{"formula": "Ti8C5", "sg": "R-3m", "case": "neutral Ti vacancy (4-fold site), 26-atom cell, Ti-rich", "xc": "MACE-MPA-0 (machine-learned potential)", "formation energy E_f [eV]": 5.15}
{"formula": "W4Ge3Si5", "sg": "Amm2", "case": "neutral v_W center (next to 1 Ge and 9 Si), 24-atom cell, chemical potentials of the pure elements", "xc": "r²SCAN+rVV10", "remark": "doubtful: it includes the strain energy of another functional's geometry", "formation energy E_f [eV]": 3.55}
{"formula": "TiAl", "sg": "P-6m2", "case": "neutral Al-on-Ti antisite, 36-atom cell, Al-rich", "xc": "revTPSS", "remark": "doubtful: it includes the strain energy of another functional's geometry", "formation energy E_f [eV]": -1.12}
{"formula": "SnHfSi2O8", "sg": "I-4m2", "case": "neutral Si_Sn center, 48-atom cell, chemical potentials of the pure elements", "xc": "revPBE", "remark": "doubtful: it includes the strain energy of another functional's geometry", "formation energy E_f [eV]": -0.68}
{"formula": "Al4PAs3", "sg": "Amm2", "case": "neutral v_As center (site 2 of 2), 32-atom cell, chemical potentials of the pure elements", "xc": "r²SCAN+D3(BJ)", "remark": "doubtful: it includes the strain energy of another functional's geometry", "formation energy E_f [eV]": 4.73}
{"formula": "Si6C5Ge", "sg": "P31m", "case": "neutral v_C center (site 2 of 2), 36-atom cell, chemical potentials of the pure elements", "xc": "DFT-PBE", "formation energy E_f [eV]": 2.96}
{"formula": "BiSbTe3", "sg": "P-1", "case": "neutral Bi_Sb center, 30-atom cell, chemical potentials of the pure elements", "xc": "PBE+D3(BJ)", "formation energy E_f [eV]": -0.27}
{"formula": "La2Al2I", "sg": "P63/mmc", "case": "neutral La vacancy, 30-atom cell, from the pure elements", "xc": "r²SCAN+D3(BJ)", "formation energy E_f [eV]": 2.97}
{"formula": "Si4Ge3Sn", "sg": "Pmm2", "case": "neutral v_Si center (site 1 of 4), 32-atom cell, chemical potentials of the pure elements", "xc": "PET-MAD-S 1.6 (machine-learned potential)", "formation energy E_f [eV]": 3.69}
{"formula": "SnSi2Ge3", "sg": "P3m1", "case": "neutral Sn_Ge center (next to 1 Si and 3 Sn), 24-atom cell, chemical potentials of the pure elements", "xc": "DFT-r2SCAN", "formation energy E_f [eV]": 0.75}
{"formula": "VSeS", "sg": "P-6m2", "case": "neutral S vacancy (site 1 of 2), 36-atom cell, from the pure elements", "xc": "MACE-MPA-0 (machine-learned potential)", "remark": "doubtful: it includes the strain energy of another functional's geometry", "formation energy E_f [eV]": 1.35}
{"formula": "spinel zinc orthostannate", "case": "neutral v_Zn center, 28-atom cell, chemical potentials of the pure elements", "xc": "MACE-MPA-0 (machine-learned potential)", "formation energy E_f [eV]": 5.02}